Calculated properties

compound	space group	method	result
Li2PbGeCl6	R3	r2SCAN+rVV10 shifted to the HSE06 gap	refractive index for 589 nm light polarised normal to the c axis 2.02; refractive index along the c axis at 589 nm 2.01
Bi2 F1 Gd1 O4	P4/mmm	r2SCAN	electric field gradient (EFG) V<sub>zz</sub> at gadolinium nuclei -10.1 ×10²¹ V/m²; asymmetry parameter of the electric field gradient at Gd 0.00; magnitude of the Gd quadrupole coupling constant 310 MHz; frequency of the uppermost Gd NQR line 155 MHz; electric field gradient (EFG) V<sub>zz</sub> at bismuth nuclei -30.7 ×10²¹ V/m²; asymmetry parameter of the electric field gradient at Bi 0.00
Al1 Ir1 Zr1	Amm2	r2SCAN	atomic volume 16.9 Å³/atom
Rb6GeBr8	R-3	r2SCAN+rVV10	ΔE(VB1–VB2) 0.55 eV
Mg5Ag4Zn	P4/mmm	r2SCAN	volume-normalised absorption cross-section of a small spherical particle in water over 400–700 nm 9.3 μm²/μm³; volume-normalised absorption cross-section of a small spherical particle in water over 700–1350 nm 2.7 μm²/μm³
Cl8 Ge1 Mn3	R-3m	r2SCAN+U+rVV10	CBM effective mass 2.50 m_0
KPbSb	P63mc	r2SCAN+rVV10	mean atoms-in-molecules (AIM) charge on K 0.76 e; mean atoms-in-molecules (AIM) charge on Pb -0.01 e; mean atoms-in-molecules (AIM) charge on Sb -0.74 e
Sr2Cu2CoAlO7	Ima2	r2SCAN+U	electron occupation of the 2p subshell per oxygen atom 5.2; occupied O 2p band center relative to the valence band maximum -2.77 eV
O6 Sb1 Sc1 Ti1	P-31c	r2SCAN	shear elastic modulus 90.2 GPa; modulus of elasticity in tension 232 GPa; Poisson's ratio ν 0.28; mass density 5.02 g cm⁻³; bulk modulus of elasticity 174 GPa; Ranganathan–Ostoja-Starzewski anisotropy index 0.24
Ge2 O6 V1	C2/c	r2SCAN+U	rate of change of the band gap with pressure 0.1 meV/GPa; calculated hydrostatic deformation potential of the gap (dE_g/dlnV) -0.01 eV; calculated volume deformation potential of the minimum direct band gap -0.99 eV; logarithmic volume derivative of the magnetic moment 0.33; bulk modulus of elasticity 91.2 GPa
Ca3 Ga4 Ru4	I-43m	r2SCAN	Fermi-level density of states 0.31 per eV per atom
I5 P1 Sc4	C2/m	r2SCAN+rVV10	CIELAB lightness L* 56; a* (CIELAB colour) 7; yellowness (b*) 23; C* value in CIELAB color space 24
Pd4 Si6 Y5	Immm	r2SCAN	formation energy -1.02 eV/atom
Be17 Ta2	R-3m	r2SCAN	Fermi-level density of states 0.19 per eV per atom
Bi1 Ca2 F1	P4/nmm	HSE06	calculated direct gap E<sub>g</sub>^dir 1.70 eV; calculated electronic band gap E<sub>g</sub> with SOC included 0.93 eV; calculated SOC-corrected minimum direct gap 1.11 eV
LaMg2GeSi	I4mm	r2SCAN	absorptive part ε<sub>2</sub> of the interband dielectric function averaged from 800 to 2500 nm 18